DFT results

When Zn at the B position in Li3ScB2O6 in P21/c (substituted fraction x = 1/8) is calculated with r2SCAN+D3(BJ), the total spin magnetic moment of the cell is 1 μ_B and the largest atomic spin magnetic moment is 0.344 μ_B.
We ran DFT (LDA) on Hg_In (site 2 of 2) in orthorhombic In4Al3Sb7 in Imm2 (sublattice concentration 1/8) and found that its energy of substitution is 0.72 eV.
When the (010) surface of K2S2O5 in P21/m (12.3 Å film) is calculated with DFT (LDA), the ionization energy is 5.63 eV.
When Ir_Pt (site 1 of 2) in tetragonal Co4Pt3Pd in P4/mmm (with 16.7% iridium) is calculated with DFT (r2SCAN), the electronic DOS in a window of about ±0.4 eV centered on the Fermi energy is 0.863 states/eV per atom, the near-E_F spin polarization is -61.67 %, the total spin magnetic moment of the cell is 19.82 μ_B and the largest atomic spin magnetic moment is 2.130 μ_B.
We ran hybrid DFT (HSE06) on Cd5S2SeTe2 in Cm and found that its calculated maximum gap around the Fermi energy is 1.285 eV and its calculated energy of the lowest unoccupied state relative to the highest occupied state is 1.285 eV.
We ran DFT (r2SCAN) on rhombohedral Ta8CuN9 in R3m (near configuration) and found that its electronic DOS in a window of about ±0.4 eV centered on the Fermi energy is 0.244 states/eV per atom and its energy change ΔE on forming the pair from isolated defects is -1.078 eV.
We ran optB88-vdW on a (100) slab of tetragonal Pb3Sn2SSe4 in I4/mmm (film 4.2 angstroms in thickness) and found that its ionization energy is 4.83 eV.
We ran r2SCAN+SOC on the (110) surface of RuPdGa2 in Fm-3m (6.4 Å film) and found that its workfunction is 4.80 eV.